First-principles data

## CrF2 (#12)
DFT (PBE) results
crystallographic density D_x: 3.67 g cm⁻³
energy relative to the most stable decomposition products: 129 meV per atom
cohesive energy E_c: 4.37 eV atom⁻¹
measured: CrF2 (P21/c): cohesive energy = 4.75 eV per atom (heats of formation); CrF2 (monoclinic, P21/c): density = 3.79 g/cm³

## ScAl2BC (#194)
r2SCAN meta-GGA results
crystallographic density D_x: 2.99 g cm⁻³
cohesive energy E_c: 5.35 eV atom⁻¹

## AuIn2 (#140)
r2SCAN meta-GGA results
crystallographic density D_x: 10.64 g cm⁻³
energy relative to the most stable decomposition products: 120 meV per atom
cohesive energy E_c: 2.93 eV atom⁻¹
density of states at the Fermi energy: 0.35 per eV per atom
measured: AuIn2 (Fm-3m): density = 10.3 g/cm³

## PtB3 (#139)
DFT (PBE) results
crystallographic density D_x: 9.18 g cm⁻³
cohesive energy E_c: 5.72 eV atom⁻¹
density of states at the Fermi energy: 0.37 per eV per atom

## Sb2C6AsF9 (Pm)
r2SCAN+rVV10 results
crystallographic density D_x: 3.76 g cm⁻³
energy relative to the most stable decomposition products: 30 meV per atom
cohesive energy E_c: 5.09 eV atom⁻¹

## ordered CN2Te0.5S0.5 (#8)
r2SCAN+D4 results
crystallographic density D_x: 3.15 g cm⁻³
energy relative to the most stable decomposition products: 455 meV per atom

## Fe2O(SO4)2(OH)·H2O (P1)
r2SCAN+U results
crystallographic density D_x: 2.74 g cm⁻³
energy relative to the most stable decomposition products: 111 meV per atom

## BaHg2InTe4 (#16)
r2SCAN meta-GGA results
crystallographic density D_x: 6.82 g cm⁻³
energy relative to the most stable decomposition products: 14 meV per atom
cohesive energy E_c: 2.56 eV atom⁻¹

## CsBa2Bi (#166)
r2SCAN+rVV10 results
crystallographic density D_x: 3.47 g cm⁻³
cohesive energy E_c: 2.54 eV atom⁻¹

## CaTe (#194)
DFT (PBE) results
crystallographic density D_x: 4.21 g cm⁻³
energy relative to the most stable decomposition products: 34 meV per atom
cohesive energy E_c: 3.78 eV atom⁻¹
measured: CaTe (B1, Fm-3m): density = 4.33 g/cm³; CaTe (Fm-3m): cohesive energy = 662 kJ/mol, or 3.43 eV per atom (heats of formation)

## A-site-ordered perovskite LaCu3Cr4O12
r2SCAN+U results
crystallographic density D_x: 6.18 g cm⁻³
energy relative to the most stable decomposition products: -25 meV per atom

## Mg3ZnS3Br2 (#156), spin polarisation off
r2SCAN+rVV10 results
crystallographic density D_x: 3.49 g cm⁻³
cohesive energy E_c: 3.60 eV atom⁻¹

## ordered MgZr0.5Ti0.5O3 (#146)
r2SCAN meta-GGA results
crystallographic density D_x: 4.33 g cm⁻³
energy relative to the most stable decomposition products: 39 meV per atom
cohesive energy E_c: 6.38 eV atom⁻¹

## PdGa2Br8 (C2/m)
r2SCAN+rVV10 results
crystallographic density D_x: 4.31 g cm⁻³
energy relative to the most stable decomposition products: 1 meV per atom
cohesive energy E_c: 2.80 eV atom⁻¹

## Nb3B4 (Immm)
r2SCAN meta-GGA results
crystallographic density D_x: 7.30 g cm⁻³
energy relative to the most stable decomposition products: -6 meV per atom
cohesive energy E_c: 7.13 eV atom⁻¹
density of states at the Fermi energy: 0.28 per eV per atom
measured: density = 7.32 g/cm³ (X-ray)

## MnTa2N4 (#227)
r2SCAN meta-GGA results
crystallographic density D_x: 9.25 g cm⁻³
energy relative to the most stable decomposition products: 39 meV per atom
cohesive energy E_c: 6.54 eV atom⁻¹
density of states at the Fermi energy: 0.03 per eV per atom

## ordered Ba0.5Ca0.5CO3 (#5)
r2SCAN meta-GGA results
crystallographic density D_x: 3.47 g cm⁻³
energy relative to the most stable decomposition products: 60 meV per atom
cohesive energy E_c: 6.02 eV atom⁻¹
measured: Ba0.5Ca0.5CO3 (barytocalcite, P21/m): density = 3.66 g/cm³ (measured specific gravity, natural mineral)

## alpha-quartz BeF2 (#152)
r2SCAN+U results
crystallographic density D_x: 2.40 g cm⁻³
measured: BeF2 (amorphous): density = 1.986 g/cm³ (298 K)

## RhOF (#59)
r2SCAN+rVV10 results
crystallographic density D_x: 6.72 g cm⁻³
cohesive energy E_c: 4.46 eV atom⁻¹

## Li14Si5 (#160)
DFT (PBE) results
crystallographic density D_x: 1.45 g cm⁻³
energy relative to the most stable decomposition products: 9 meV per atom
cohesive energy E_c: 2.64 eV atom⁻¹
density of states at the Fermi energy: 0.14 per eV per atom

## CuNi2(HPO4)2(OH)2 (P21/c)
r2SCAN meta-GGA results
crystallographic density D_x: 3.79 g cm⁻³
energy relative to the most stable decomposition products: 14 meV per atom

## Rb2PtO2 (#71)
r2SCAN meta-GGA results
crystallographic density D_x: 7.27 g cm⁻³
energy relative to the most stable decomposition products: 19 meV per atom
cohesive energy E_c: 3.72 eV atom⁻¹

## RbFeHfF7 (#38)
r2SCAN meta-GGA results
crystallographic density D_x: 5.13 g cm⁻³
energy relative to the most stable decomposition products: 57 meV per atom
cohesive energy E_c: 5.15 eV atom⁻¹

## Ni2FeGe (Fm-3m)
r2SCAN meta-GGA results
crystallographic density D_x: 8.77 g cm⁻³
energy relative to the most stable decomposition products: 59 meV per atom
cohesive energy E_c: 4.61 eV atom⁻¹
density of states at the Fermi energy: 0.43 per eV per atom

## La4Al5Si3H4 (#25)
DFT (PBE) results
crystallographic density D_x: 4.57 g cm⁻³
energy relative to the most stable decomposition products: 29 meV per atom
cohesive energy E_c: 4.06 eV atom⁻¹
density of states at the Fermi energy: 0.47 per eV per atom

## Li2CuSb (#216)
r2SCAN meta-GGA results
crystallographic density D_x: 5.30 g cm⁻³
cohesive energy E_c: 2.87 eV atom⁻¹

## SrLa2Ti2O7 (#139)
r2SCAN meta-GGA results
crystallographic density D_x: 6.03 g cm⁻³
energy relative to the most stable decomposition products: 24 meV per atom
cohesive energy E_c: 6.68 eV atom⁻¹
density of states at the Fermi energy: 0.25 per eV per atom

## CuAlSi2P4 (#82)
r2SCAN+rVV10 results
crystallographic density D_x: 3.06 g cm⁻³
cohesive energy E_c: 4.36 eV atom⁻¹

## Sr2Ac2Fe4O11 (#123)
r2SCAN meta-GGA results
crystallographic density D_x: 6.94 g cm⁻³
energy relative to the most stable decomposition products: 39 meV per atom
cohesive energy E_c: 5.75 eV atom⁻¹

## La3Pt2 (#127)
DFT (PBE) results
crystallographic density D_x: 9.80 g cm⁻³
energy relative to the most stable decomposition products: 41 meV per atom
cohesive energy E_c: 5.68 eV atom⁻¹
density of states at the Fermi energy: 0.93 per eV per atom

## Tl2ZnBr4 (#134)
r2SCAN+rVV10 results
crystallographic density D_x: 6.15 g cm⁻³
energy relative to the most stable decomposition products: 33 meV per atom
cohesive energy E_c: 2.72 eV atom⁻¹

## Li2CuO5 (#38)
DFT (PBE) results
crystallographic density D_x: 3.27 g cm⁻³
energy relative to the most stable decomposition products: 86 meV per atom
cohesive energy E_c: 3.63 eV atom⁻¹
density of states at the Fermi energy: 0.15 per eV per atom